When a Ga atom (bonded to 4 O at 1.83 to 1.88 Å) in In-Ga-Zn oxide (amorphous, 1:1:2 metal atomic ratio) (defect-free, melt-quenched sample 6) is calculated with LAK on r2SCAN geometries (remark: such values missed their lab check; a learned potential made the glass), the C_Q (e²qQ/h) of ⁷¹Ga is -10.9 MHz. When a Ga atom (bonded to 4 O; 3.57 Å from the defect) at an O vacancy (charge +2; the missing O was bonded to 2 In and 1 Ga; nearest metals In at 2.3 Å, In at 2.5 Å, Ga at 3.0 Å, In at 3.2 Å and Ga at 3.4 Å) in glassy InGaZnO$_{4}$ is calculated with DFT-r2SCAN (remark: such values missed their lab check; a learned potential made the glass), the C_Q (e²qQ/h) of ⁷¹Ga is 14.3 MHz and the quadrupolar asymmetry is 0.54.